Calculated properties

DFT (PBEsol) predicts that a 2D sheet of CdI2-type platinum(IV) selenide (thickness 1 layer) has an electron affinity (EA) of 4.29 eV. r2SCAN meta-GGA gives a Zr dopant on a Ca site in C15 CaAl₂ (25% Zr-doped) a lattice parameter along the a axis of 7.833 Å, an average distance from the impurity site to the 16 nearest atoms of 3.243 Å and a relative change in mean atomic volume of -5.443 %. PBE+D3(BJ) predicts that an I dopant on a Se site (site 1 of 2) in Al₄TeSe₂S (P3m1) (1 out of 8) (remark: doubtful: the moment doesn't fit the electron count, so bands are partly filled on this k-mesh) has a total spin moment ms of the cell of 0.780 μB and a maximum local spin moment of 0.043 μB. DFT (PBEsol) predicts that a neutral Si monovacancy (site 2 of 4) in ZrTiSi₄ (Amm2) (30-atom supercell) has an electronic DOS in a window of about ±0.4 eV centered on the Fermi energy of 0.303 states/eV per atom. HSE06 hybrid DFT predicts that the (001) facet of GeSiO₄ (P2₁/c) (9.4 Å thin film) has an ionization potential of 8.49 eV. DFT (PBEsol) gives a Sn dopant on a Bi site in indium monobismuthide (InBi) (P4/nmm) (12.5% Sn-doped) a lattice parameter along the a axis of 4.848 Å, a c lattice constant of 4.872 Å, an average distance from the impurity site to the 4 nearest atoms of 3.144 Å and a relative change in mean atomic volume of -1.773 %. HSE06 hybrid DFT gives Bi substituting for Pb in a sheet of PbFI (under +1.5% of biaxial strain in its plane, 1 in 8) (remark: doubtful) a calculated largest eigenvalue gap in the neighborhood of the Fermi level of 1.722 eV. revTPSS gives a neutral P-on-Si antisite defect in Si₃P₄ (I-43d) (in the silicon-rich limit, using a cell of 28 atoms) (remark: doubtful: it includes the strain energy of another functional's geometry) a defect formation enthalpy ΔHf of 0.71 eV.